Computed values

Crystal, System, Functional, Remark, Result
RuCl₂(CO)₂* → RuCl(CO)₂* + Cl* on Al/Ru-terminated RuAl(110), -, rev-vdW-DF2, this method puts whole depositions too far uphill, reaction energy for separately adsorbed reactants and products -0.05 eV
reaction Si(CH₃)₂(CHCH₂)* → Si(CH₃)(CHCH₂)* + CH₃* on Al/Cu-terminated θ-CuAl₂(101), -, RPBE//rev-vdW-DF2, not checked against measurements; the surface itself rearranges, reaction energy for separately adsorbed reactants and products 0.39 eV
dissociation of adsorbed Al(CH₂CHCH₂)Cl into Al(CH₂CHCH₂)* and Cl* on Al-terminated NiAl(100), -, r2SCAN+rVV10//rev-vdW-DF2, this method puts whole depositions too far uphill, reaction energy for separately adsorbed reactants and products -0.24 eV
the reaction HCOOH* → COOH* + H* on Mo(110) precovered with 1.7 (CH3)3CN per nm², 1.75 nm² cell, rev-vdW-DF2, not checked against measurements, reaction energy for separately adsorbed reactants and products -0.54 eV
reaction Ru(dmbd)(CO)3* + O* → Ru(CH3C(CH)C(CH2)CH3)(CO)3* + OH* on Ru(10-15), "dmbd: 2,3-dimethylbutadiene", r2SCAN+rVV10//rev-vdW-DF2, this method puts whole depositions too far uphill, reaction energy for separately adsorbed reactants and products -0.28 eV
SiClN(CH₃)₂* dissociation into N(CH₃)₂* + SiCl* on the silicon-terminated (210) surface of HfSi (b < c < a setting), -, r2SCAN+rVV10//rev-vdW-DF2, not checked against measurements, reaction energy for separately adsorbed reactants and products 0.64 eV
clean Ge(001)-(2×1) apart from the reaction site, "reaction SiHCl2* → SiHCl* + Cl* (decomposition of an adsorbed fragment; the group's Cl moves to a surface Ge atom that is bonded to its site, and its Si atom bonds to a surface Ge atom that is bonded to its site) at neighbouring atoms of two dimers in one row (Ge-SiHCl2 and Ge-H), surface cell area 2.56 nm²", RPBE//r2SCAN+rVV10, not checked against measurements; the reference surface relaxed to a lower form, "best-site reaction energy to the product, among the sites sampled 0.44 eV"
otherwise H-covered diamond(110), "reaction SiH2(g) → SiH2* (addition to dangling bonds; one Si atom bonds to the bare site) at a bare C atom, a neighbouring C bears H, 1.07 nm² cell", r2SCAN+rVV10, not checked against measurements; a structure isn't fully relaxed, energy of the product relative to the separated reactants -2.37 eV